DFT results

1. amorphous phase of In-Ga-Zn-O with 1:2:1 cation stoichiometry, O atom (bonded to 1 In and 2 Ga; 3.20 Å from the defect) at an O vacancy (charge +2; the missing O was bonded to 1 In, 1 Ga and 1 Zn; nearest metals Zn at 2.5 Å, In at 2.8 Å, Ga at 2.9 Å, Ga at 3.2 Å and Zn at 3.3 Å): HSE06 on r2SCAN geometries (remark: such values missed their lab check; a learned potential made the glass) ¹⁷O quadrupolar coupling constant C_Q 6.57 MHz
2. amorphous In-Ga oxide (In:Ga = 3:1), O atom (bonded to 3 In and 1 Ga; 3.79 Å from the defect) at an O vacancy with one H 2.3 Å away (charge -1; as H on metal; the missing O was bonded to 3 In; the metals nearest to the vacant site are In at 1.3 Å, In at 2.0 Å, In at 2.5 Å, In at 3.7 Å and In at 3.8 Å): r²SCAN (remark: such values missed their lab check; a learned potential made the glass; the structure isn't a minimum in HSE06; it may ionize in a larger cell; metals trap two of the electrons, and in HSE06 such forms are almost never as stable as charge +1) ¹⁷O quadrupolar coupling constant C_Q 2.66 MHz, EFG asymmetry parameter η 0.15
3. amorphous InZnO_x (In/Zn = 1/2), O atom (bonded to 3 In and 1 Zn; to 3 In and 2 Zn without the defect; 3.13 Å from the defect) at an O vacancy (charge 0; the missing O was bonded to 2 In and 2 Zn; nearest metals Zn at 2.1 Å, Zn at 2.2 Å, In at 2.3 Å, In at 2.6 Å and Zn at 3.3 Å): HSE06 on r2SCAN geometries (remark: such values missed their lab check; a learned potential made the glass) ¹⁷O quadrupolar coupling constant C_Q -1.47 MHz
4. amorphous In-Ga-Zn oxide (In:Ga:Zn = 4:1:1), O atom (bonded to 4 In; 3.17 Å from the defect) at an O vacancy (charge 0; the missing O was bonded to 4 In; nearest metals In at 2.0 Å, In at 2.1 Å, In at 2.5 Å, In at 2.7 Å and Ga at 3.4 Å): r²SCAN (remark: such values missed their lab check; a learned potential made the glass) ¹⁷O quadrupolar coupling constant C_Q 2.87 MHz, EFG asymmetry parameter η 0.77